hydroxylated m-HfO2(-111) slab with 2.3 singly coordinated and 2.3 bridge-bonded OH groups per nm² of surface, Cl atom (in Cl3Hf; bonded to Hf, and to Hf of the surface; Cl-Hf 2.50 Å, Cl-surface Hf 2.69 Å) of the adsorbed product of the step O-H* + HfCl4 → O-HfCl3* + HCl, coverage 0.76 per nm² | r²SCAN ΔSCF on r²SCAN+rVV10 geometries (remark: its lab check passed, but had no case like this; the product may have lower forms) | core-level Cl 2p3/2 binding energy (from the vacuum level of the adsorbate-free surface, calibrated to one measured line): 203.93 eV
β-Si3N4 (0001) facet functionalized with NH2 at 6.0/nm² and NH at 6.0/nm², Cl atom (in Cl4H5HfN3Ta; bonded to Ta; Cl-Ta 2.42 Å; one of 3 alike) of the adsorbed product of the step Hf-N-H* + TaCl5 → Hf-N-TaCl4* + HCl (earlier: HfCl4 binds at N-H and loses Cl as HCl, then NH3 replaces the grafted group's Cl with NH2, releasing HCl (three times)), coverage 0.67 per nm² | HSE06 ΔSCF on r²SCAN+rVV10 geometries (remark: its lab check passed, but had no case like this; the product may have lower forms) | core-level Cl 2p3/2 binding energy (from the vacuum level of the adsorbate-free surface, calibrated to one measured line): 201.97 eV
amorphous InGaZnO4 with 6.9 OH per nm², Cl atom (bonded to Ti; accepting an H bond from O; one of 3 alike) of intact adsorbed TiCl4, coverage 0.86 per nm² | HSE06 ΔSCF on r²SCAN+rVV10 geometries (remark: its lab check passed, but had no case like this; one small patch, and a learned potential made the glass; the surface is metastable, as it has a lower form; a bond of the surface opens) | core-level Cl 2p3/2 binding energy (from the vacuum level of the adsorbate-free surface, calibrated to one measured line): 203.61 eV
clean (110) surface of molybdenum, Cl atom (bonded to Si) of intact adsorbed SiH2Cl2, coverage 0.89 per nm² | RPBE ΔSCF on r²SCAN+rVV10 geometries (remark: its lab check passed, but had no case like this; at best metastable, as a reacted form is lower) | core-level Cl 2p3/2 binding energy (from the Fermi level, calibrated to one measured line): 199.14 eV
clean (110) surface of tungsten, Cl atom (in Cl2HSi; bonded to Si) of reacted SiHCl3 (split into Cl2HSi (on W) and Cl (on W)), coverage 0.88 per nm² | PBEsol ΔSCF on r²SCAN+rVV10 geometries (remark: its lab check passed, but had no case like this; other products may be lower) | core-level Cl 2p3/2 binding energy (from the Fermi level, calibrated to one measured line): 199.01 eV
clean (110) surface of RuAl, Cl atom (bonded to Mo, and to Al and 2 Ru of the surface) of intact adsorbed MoO2Cl2, coverage 1.00 per nm² | PBEsol ΔSCF on r²SCAN+rVV10 geometries (remark: its lab check passed, but had no case like this; partly dissociated, with a bond stretched by over 18%; at best metastable, as a reacted form is lower) | core-level Cl 2p3/2 binding energy (from the Fermi level, calibrated to one measured line): 199.27 eV
(101) surface of α-cristobalite SiO2 with a single-silanol density of 4.9 nm⁻², Cl atom (in Cl2MoO; bonded to Mo; accepting an H bond from O) of the adsorbed product of the step O-MoOCl3* + H → O-MoOCl2* + HCl (earlier: MoOCl4 binds at O-H and loses Cl as HCl), coverage 0.61 per nm² | PBEsol ΔSCF on r²SCAN+rVV10 geometries (remark: its lab check passed, but had no case like this; the product may have lower forms) | core-level Cl 2p3/2 binding energy (from the vacuum level of the adsorbate-free surface, calibrated to one measured line): 204.69 eV
0.25 ML O(hcp)/Ru(0001)-(2×2), Cl atom (bonded to B) of intact adsorbed BCl3, coverage 0.99 per nm² | PBEsol ΔSCF on r²SCAN+rVV10 geometries (remark: its lab check passed, but had no case like this; at best metastable, as a reacted form is lower) | core-level Cl 2p3/2 binding energy (from the Fermi level, calibrated to one measured line): 198.73 eV